First-principles data

c-indium sesquioxide, C_O center, net spin moment: 1 μB for charge +3, 0 μB for charge +2; r²SCAN (remark: it has rearranged away from the named sites; a lower state was found; one charge is never the lowest (negative U); such energies were too low in their lab check); Franck-Condon photoionization energy for electron release from charge +2 1.64 eV
RuO4 adsorbed on fluorinated bixbyite Y2O3(111) with 3.1 bridging F per nm², coverage 0.52 × 10¹⁴ cm⁻², molecular state; ωB97M-V//r²SCAN+rVV10 (remark: not checked against measurements); adsorption energy, negative when adsorption is favourable -1.02 eV
hydroxylated β-Ga2O3(010), with 5.8 terminal OH and 5.8 bridging OH per nm², O atom (in C2H6GaO3; bonded to O and C) of the adsorbed product of the step O-GaMe2* + O3 → O-GaMe(OOOMe)* (earlier: GaMe3 binds at O-H and loses Me as CH4), coverage 0.73 per nm²; PBEsol ΔSCF on r²SCAN+rVV10 geometries (remark: not checked against measurements; the product may have lower forms; less sure, as electrons probably drifted into a level that the hole pulls down); O 1s core-level shift with respect to O bound to another O in gaseous O3 -2.96 eV
iridium(IV) oxide in P42/mnm, P bound to the O vacancy, P with 3 Ir and 1 O neighbors; PBEsol on rescaled r²SCAN geometries (remark: not checked against measurements); binding energy of interstitial phosphorus to the vacancy excluding ZPE (positive for attraction) 3.09 eV; trapping energy of interstitial phosphorus at the vacancy (positive if trapping is favourable, including r2SCAN zero-point energy) 3.12 eV
monoclinic zirconium oxide in P21/c, Sr_Zr center, total magnetization (μB): 0 for q = 0, 1 for q = -1, metastable minimum for q = -1; HSE (remark: one charge is never the lowest (negative U); such values missed their lab check); E_rel (q = -1, from the q = 0 geometry) 3.68 eV
wet-chemical oxidation by H2O2 of the Si-C bond of SiF3-CH2SiH3, a molecular cluster representing SiC or SiCO, in water, reactants plus 3 explicit H2O, etchant conc. 1 M, multistep oxidative route; ωB97M-V/C-PCM//B3LYP-D4 (remark: this method missed its lab check; the change with temperature is unreliable; probably too high, as this functional overestimates saddles with a long O-O bond); per-bond log10 TST rate (rate in s⁻¹) for 1 M etchant at T = 80 °C -9.1
hydroxylated α-cristobalite SiO2(101) (single silanols, 4.9 OH/nm²), reaction B-O-H* + SiCl4 → B-O-SiCl3* + HCl (next cycle's ligand exchange; following O-H* + BCl3 → O-BCl2* + HCl and then O-BCl2* + H2O → O-BCl(OH)* + HCl and then O-BCl(OH)* + H2O → O-B(OH)2* + HCl; the grafted B is bonded to one O of the surface), cell area 1.63 nm²; HSE06-D3(BJ)//r²SCAN+rVV10 (remark: r2SCAN+rVV10 missed its lab check on barriers); activation energy E_a measured from the adsorbed state 1.18 eV; energy of the activated complex with the isolated reactants taken as zero 0.66 eV; reverse activation energy relative to the adsorbed products 1.22 eV; overall energy barrier including desorption (largest rise from any state to a subsequent one) 1.18 eV
amorphous In-Ga-Zn-O (In:Ga:Zn = 2:3:1), O atom (bonded to 2 In and 1 Ga; 2.99 Å from the defect) at an O vacancy (charge +2; the missing O was bonded to 1 In, 1 Ga and 1 Zn; nearest metals Zn at 1.7 Å, Ga at 1.9 Å, In at 2.3 Å, Ga at 3.5 Å and Ga at 3.8 Å); LAK on r²SCAN geometries (remark: such values missed their lab check; a learned potential made the glass); nuclear quadrupole coupling constant C_Q of ¹⁷O 3.14 MHz
(111) surface of aluminum, initially bare, with 1.2 chlorine atoms added per square nanometer, recoil ejection of AlCl from the surface, kick along the outward normal to the group fragment of 1 Al and 1 Cl as a whole, which has 6 Al-Al bonds to the surface and whose Al lies 2.18 Å below the highest atom, 0.83 nm² cell at 0 K, one trajectory after a recoil of 2.819 eV; r²SCAN molecular dynamics; rise of the fragment of 1 Al and 1 Cl (at 17.19 fs) 0.50 Å; rise of the fragment of 1 Al and 1 Cl (at 35.85 fs) 1.03 Å; rise of the fragment of 1 Al and 1 Cl (at 57.03 fs) 1.55 Å; rise of the fragment of 1 Al and 1 Cl (at 80.34 fs) 2.01 Å; rise of the fragment of 1 Al and 1 Cl (at 115.4 fs) 2.52 Å; rise of the fragment of 1 Al and 1 Cl (at 162.15 fs) 3.01 Å
glassy InGaZnO4, In atom (neighbours O at 2.10, 2.20, 2.23, 2.24 and 2.41 Å; H at 1.80 Å; nearest metal Zn at 3.09 Å; 1.8 Å from the defect) at an O vacancy with one H 3.4 Å away (charge -1; as H on metal; the missing O was bonded to 3 In and 1 Ga; the metals nearest to the vacant site are Ga at 1.5 Å, Zn at 1.9 Å, Ga at 2.2 Å, Zn at 3.2 Å and Ga at 3.3 Å); LAK ΔSCF on r²SCAN geometries (remark: not checked against measurements; a learned potential made the glass; metals trap two of the electrons, and in HSE06 such forms are almost never as stable as charge +1; without the cell's charged background, about 0.2 eV higher per unit of positive charge); In 3d core-level shift (CLS) from the mean In binding energy in the pristine film -0.28 eV
(NH2 + H)/AlN(10-10) at full coverage (one NH2 atop each surface Al, one H atop each surface N), band of the umbrella of CH3 bonded to C (mixed with the wag of CH2 bonded to C and N; 4 modes per cell) at the reacting site after the step N-H* + Hf(NEtMe)4 → N-Hf(NEtMe)3* + HNEtMe, 0.9 nm² surface cell; r²SCAN+rVV10 (remark: not checked against measurements; noisy force constants; the product may have lower forms); IR intensity per cell with the field normal to the surface 1.1 km/mol
loss of one Cl atom from adsorbed SiCl2CH2CHCH2 to the Co/Si-terminated CoSi2(110) surface, leaving SiClCH2CHCH2* and Cl*; r²SCAN+rVV10//rev-vdW-DF2 (remark: the same calculation in rev-vdW-DF2 missed its lab check); forward barrier E_a,fwd, referenced to the adsorbed reactant 0.13 eV
amorphous ternary oxide containing gallium and zinc in a mole ratio of 1 to 1, O atom (bonded to 2 Ga and 1 Zn; 3.44 Å from the defect) at interstitial H (charge +1; as a hydroxyl; nearest metals Zn at 2.4 Å, Zn at 2.4 Å, Zn at 2.4 Å, Zn at 2.7 Å and Ga at 2.7 Å); r²SCAN (remark: such values missed their lab check; a learned potential made the glass); nuclear quadrupole coupling constant C_Q of ¹⁷O 5.67 MHz; asymmetry parameter η of the electric field gradient tensor 0.42
ditungsten nitride in I41/amd, Bi_W center; r²SCAN; net Bader charge of bismuth 0.44 e; Bi site moment, m(Bi) 0 μB; relaxation volume 11.6 Å³; d_min(Bi-N) 2.39 Å; d_min(Bi-W) 2.79 Å
sapphire (aluminium oxide), Va_O-Y_Al complex, net spin moment: 1 μB for charge +1, 0 μB for charge 0; HISS + one-dimensional multiphonon theory with HSE06 coupling (remark: other routes probably dominate; such values missed their lab check badly, and real capture can be far faster); direct non-radiative multiphonon capture cross-section for electrons at room temperature, defect initially in charge state +1 2.7e-23 cm²
Al(C2H5)3* on Al/Co-terminated CoAl(110) precovered with 4.4 Cl*/nm², supercell area of 0.91 nm²; rev-vdW-DF2 (remark: this method missed its lab check on clean surfaces; the layer rearranges into a higher form than its reference, and a lower one may exist; an adsorbed state may be short-lived; it may split as it lands); surface binding energy of the adsorbate, E_b (negative if bound) -0.98 eV; E_ads − E_ads(clean surface), positive if weaker 0.72 eV